First-principles data

Experiment gives UGa2 (P6/mmm) a band gap of 0 eV (metallic, no gap). DFT (r2SCAN) gives UGa2 (P6/mmm) a calculated band gap with spin-orbit coupling of 0.00 eV.
r²SCAN+rVV10 gives Ag2GeTe4 (I-42m, no. 121) a calculated band gap with spin-orbit coupling of 0.00 eV.
DFT (r2SCAN) gives Sc6Ge2BiTe3 (C2/m) a calculated band gap with spin-orbit coupling of 0.00 eV.
DFT (r2SCAN) predicts that Al3C3Hf4Ta2 (C2/c, no. 15) has a calculated band gap with spin-orbit coupling of 0.00 eV.
DFT (r2SCAN) predicts that AcB12Sr (Fm-3m, no. 225) has a calculated band gap with spin-orbit coupling of 0.00 eV.
DFT (r2SCAN) gives Au5Ca2Cu5 (Pmmm, no. 47) a calculated band gap with spin-orbit coupling of 0.00 eV.
hybrid DFT (HSE06) gives AlHgTe2 (I4/mcm, no. 140) a calculated band gap with spin-orbit coupling of 0.00 eV.
hybrid DFT (HSE06) gives As3CuSn2 (Cc, no. 9) a calculated band gap with spin-orbit coupling of 0.00 eV.
DFT (r2SCAN) predicts that Ca8Ir2Sr (C2/m, no. 12) has a calculated band gap with spin-orbit coupling of 0.00 eV.
hybrid DFT (HSE06) gives MgPt7Sn2P2 (I4/mmm) a calculated band gap with spin-orbit coupling of 0.00 eV.
DFT (r2SCAN) gives Al2GaHf3Ir2Ni (Amm2, no. 38) a calculated band gap with spin-orbit coupling of 0.00 eV.
DFT (r2SCAN) gives Ga5Ir3 (P-4n2, no. 118) a calculated band gap with spin-orbit coupling of 0.00 eV.